Calculated properties

GGA-PBEsol run on Au2Pd3Mg [P-3m1, #164] finished: B_0 = 160 GPa
HISS run on TiZr2MoN4 [Cmmm, #65] finished: V/N = 10.7 Å³/atom
DFT-LDA run on Ti3HfCN3 [Pm-3m, #221] finished: V/N = 9.8 Å³/atom
GGA-PBEsol run on AgCo2Zr2 [Immm, #71] finished: density of electronic states g(E) within roughly 0.2 eV on either side of the Fermi level = 0.901 states/eV per atom, spin polarization P close to the Fermi level = -3.30 %, largest local spin magnetic moment μ_spin = 0.168 μ_B
r²SCAN run on InPt2Ti2Sb [I-42d, #122] finished: formation energy = -0.89 eV per atom
MACE-MPA-0 (machine-learned potential) run on GeSnO3 [R-3c, #167] finished: lowest ω_opt(Γ) (< 0 if imaginary) = -154.4 cm-1
N12 run on GaInAsSb [Pmm2, #25] finished: V/N = 28.4 Å³/atom
r²SCAN run on Ag8Mo [I4/mmm, #139] finished: calculated density = 10.07 g/cm³, average nearest-neighbor distance = 2.890 Å, cell parameter a = 8.698 Å, c = 4.180 Å, mean bond length between the Mo site and its 12 nearest neighbours = 2.925 Å
GGA-PBEsol run on CaSrBr4 [Cmmm, #65], in the unit cell of SrCaCl4 (remark: without LO-TO splitting) finished: highest Γ-point phonon frequency = 274 cm-1
HSE run on β-BeO, uniaxial strain ∥ [001]: -1% finished: calculated band gap E_g = 9.16 eV; vs experiment: unstrained BeO (P63mc): band gap = 10.6 eV
MACE-MPA-0 (machine-learned potential) run on AuMg2As [Fm-3m, #225] (remark: without LO-TO splitting) finished: highest Γ-point phonon frequency = 203 cm-1
DFT-LDA run on B4P3Sb [Amm2, #38], uniaxial ε_[100] = +1.5%, ε_⊥ = 0 finished: calculated band gap E_g = 0.57 eV
r²SCAN run on ZnPd3Ca2 [R-3m, #166] finished: V/N = 18.6 Å³/atom
SCAN run on KCsC8N6 [Cm, #8] (remark: doubtful: it includes the strain energy of another functional's geometry) finished: formation energy = 0.03 eV per atom
HSE run on LiZn2GaO4 [I-42m] finished: calculated minimum direct band gap = 3.582 eV
HSE run on Zn2Pt4Mg2B [I4/mmm, #139] finished: density of electronic states g(E) within roughly 0.2 eV on either side of the Fermi level = 0.229 states/eV per atom